DFT results

We ran revTPSS on In3SbSeS in Cmcm and found that its calculated electronic band gap is 0.00 eV.
We ran DD-r2SCANH on SrMg3SnN4 in Cm, monoclinic (ε_biax = +1.5% in the (001) plane) and found that its calculated electronic band gap is 2.63 eV.
When TaNbPt2Pd8 in C2/m, monoclinic (uniaxial strain ε = +4.5% along [100]) is calculated with vdW-DF-cx, the calculated electronic band gap is 0.00 eV.
When TaRuNiCu in P-1, triclinic is calculated with HSE06, the calculated electronic band gap is 0.00 eV.
As measured, Nb2GeC (P63/mmc) has a band gap of 0 eV (a metal, no gap). When niobium germanium carbide MAX phase is calculated with optB88-vdW, the calculated electronic band gap is 0.00 eV.
We ran HSE06 on TiCuPt in P63/mmc and found that its calculated electronic band gap is 0.00 eV.
In the lab, In0.5Ga0.5P (phase not stated) shows a band gap of 1.83 eV (p-type layer in tandem cell). When chalcopyrite In0.5Ga0.5P is calculated with HSE06, the calculated electronic band gap is 1.96 eV.
We ran PBEsol on Ta2Al3Si in Fmmm and found that its calculated electronic band gap is 0.00 eV.
When LaCoAl5 in P4/mmm, tetragonal is calculated with N12-SX, the calculated electronic band gap is 0.00 eV.
Measurements on Zr2Al (phase not stated) find a band gap of 0 eV (metallic, no gap). We ran HSE06 on Zr2Al in P-62m, hexagonal and found that its calculated electronic band gap is 0.00 eV.
Experiment gives unstrained Ta2Ni (C16, I4/mcm) a band gap of 0 eV (a metal, no gap). When CuAl2-type Ta2Ni in I4/mcm, tetragonal (ε_biax = +2% in the (100) plane) is calculated with HSE06, the calculated electronic band gap is 0.00 eV.
When TiAlAg2 in Cmcm is calculated with PBEsol, the calculated electronic band gap is 0.00 eV.
We ran r2SCAN+rVV10 on LaPdAs in I41md, tetragonal and found that its calculated electronic band gap is 0.00 eV.
When Fe4Ag5 in I4/mmm, tetragonal is calculated with HSE06 (remark: doubtful: it relaxed to a cell whose proportions differ from the given one's by over 8%), the calculated electronic band gap is 0.00 eV.
We ran rVV10+SOC on CdMg2O3 in P3m1 and found that its calculated electronic band gap is 0.97 eV.
We ran HSE06 on WIr2Rh in Cmcm, orthorhombic and found that its calculated electronic band gap is 0.00 eV.
We ran vdW-DF3-opt2 on BaCu3In in I4mm and found that its calculated electronic band gap is 0.00 eV.
When LuAlWO6 in P312, trigonal (at the lattice parameters of LaAlWO6) is calculated with HSE06, the calculated electronic band gap is 4.46 eV.
When Ti2Co3NiAl6 in I4mm, tetragonal (at p = 3 GPa) is calculated with HISS, the calculated electronic band gap is 0.00 eV.
Experiment gives GaN (F-43m) a band gap of 3.23 eV (cubic, 300 K). We ran rVV10 on zinc blende gallium(III) nitride and found that its calculated electronic band gap is 1.31 eV.
When ordered In0.5Al1.5O3 in Cm, monoclinic is calculated with evGW0@PBEsol, the calculated electronic band gap is 5.82 eV.
We ran HSE06 on NiGaO3 in P63/mmc (-1% biaxial strain in the (11-20) plane) (remark: doubtful) and found that its calculated electronic band gap is 1.02 eV.
We ran HSE06 on ScGaAl2N4 in Cm, monoclinic (-3% uniaxial deformation along [001], cell otherwise fixed) and found that its calculated electronic band gap is 4.58 eV.
We ran RS-DDH on ordered Sc0.5Ga0.5N in P4/nmm, tetragonal (at the lattice parameters of ScInN2) (remark: doubtful: a control may not isolate what it is meant to, or may not be quite as described) and found that its calculated electronic band gap is 1.69 eV.
When Ag2ZnSiS4 (Pc) is measured, the band gap is 3.28 eV (monoclinic, direct). We ran HSE06 on wurtzite-kesterite Ag2ZnSiS4 and found that its calculated electronic band gap is 2.93 eV.
When Sr3PdAs4 in Immm is calculated with r2SCAN+rVV10, the calculated electronic band gap is 0.00 eV.
We ran HSE06 on Ga4AlN2Sb3 in R3m, rhombohedral and found that its calculated electronic band gap is 0.00 eV.
When magnesium carbonate in P321, trigonal (uniaxial strain ε = +1% along [0001]) is calculated with evGW0@r2SCAN, the calculated electronic band gap is 8.89 eV.
We ran B1WC on Mg2PtO4 in Cmmm and found that its calculated electronic band gap is 3.57 eV.
When Sc2TiAl in Fm-3m, cubic is calculated with PBEsol+DMFT, the calculated electronic band gap is 0.00 eV.
In experiments on KNa2Sb (Fm-3m), the band gap is 1.0 eV (cubic, AlCu2Mn type, p-type). When KNa2Sb in Fm-3m, cubic is calculated with LDA, the calculated electronic band gap is 0.93 eV.
When BaWSe4 in I41/amd, tetragonal ((001) biaxial strain, ε_∥ = +2%, ε_⊥ = 0) is calculated with AM05, the calculated electronic band gap is 1.10 eV.